Computed values

4H-CSi, $\mathrm{F_{C}}$-$\mathrm{Be_{Si}}$ pair by r²SCAN -> metastable transition level above valence band (+1/0) 1.62 eV, metastable transition level above valence band (0/-1) 1.52 eV
(101)-oriented BiGaNi$_2$Zr$_2$ surface (No. 122), ZrBi termination above Ni and ZrGa, from the bulk band edges by HSE06 -> electron affinity 3.76 eV
Li$_2$Mg$_2$O$_{12}$S$_3$ (No. 60), $\mathrm{Mg_{Li}}$ center by HSE06 -> transition level above valence band (+1/-1) 5.38 eV, transition level below conduction band (+1/-1) 2.38 eV
LaFeP (P4/nmm) by r2SCAN+rVV10 -> nearest neighbours (Fe–P) 2.22 Å, nearest neighbours (La–P) 3.00 Å
GeMn$_2$ (No. 194), Rh at infinite dilution by r²SCAN (remark: it replaces Mn) -> heat of solution at saturation 0.20 eV, change of volume 1.1 Å³ per solute atom, solute moment 0.1 μB
wurtzite MgTe (P63mc), Nd on Mg's site by r2SCAN+rVV10 with HSE06 band edges (remark: further charges may be stable) -> zero phonon line (hole capture at charge 0) 2.44 eV, relaxation energy (hole capture at charge 0) 0.22 eV, mean phonon energy (hole capture at charge 0) 28 meV, lower bound on the Huang Rhys factor (hole capture at charge 0) 7.7, classical barrier to nonradiative capture (hole capture at charge 0) 5.74 eV, emission peak if radiative (hole capture at charge 0) 2.22 eV
(130)-oriented BaMnS$_2$ surface (No. 63), Mn termination above BaS by r2SCAN+rVV10 -> moment within spheres of topmost atoms (Mn) 3.88 μB
(111)-oriented Ga$_2$LiRh surface (No. 225), half a plane of Li termination above Ga by r²SCAN -> tensile surface stress averaged over directions 2.2 N/m
(112)-oriented AlInLaZn$_2$ surface (No. 119), Zn termination above LaInAl by r²SCAN -> surface energy 1.03 J/m2
monoclinic O$_2$Zr (No. 14), $\mathrm{Ta_{Zr}}$-$\mathrm{Al_{Zr}}$ pair by r²SCAN -> lowest energy found relative to the nearest pair (charge 0, 4.56 Å apart) 0.22 eV
ordered Mg$_{0.25}$Zn$_{0.75}$O (No. 31), $\mathrm{N_{O}}$ center, 2a (0, 0.17, 0.62) by r2SCAN with HSE06 band edges (remark: further charges may be stable) -> zero phonon line (hole capture at charge -1) 2.00 eV, relaxation energy (hole capture at charge -1) 0.59 eV, mean phonon energy (hole capture at charge -1) 49 meV, lower bound on the Huang Rhys factor (hole capture at charge -1) 12.0, classical barrier to nonradiative capture (hole capture at charge -1) 0.85 eV, emission peak if radiative (hole capture at charge -1) 1.41 eV
(001)-oriented GeSnSr$_2$Te$_4$ surface (No. 10), half a plane of SnGe termination above 2 Te by r2SCAN+rVV10 -> calculated gap at face 1.42 eV